Computed values

Compound	Symmetry	Method	Calculated band gap [eV]
AgTiNbO5	Pnma, no. 62	DFT (r2SCAN)	1.9
VBO4	I41/amd, no. 141	hybrid DFT (HSE06)	2.4
Ga2Sn2O5	P2/c	r2SCAN+rVV10	2.7
scandium orthoborate	Cmcm, no. 63	hybrid DFT (HSE06)	5.7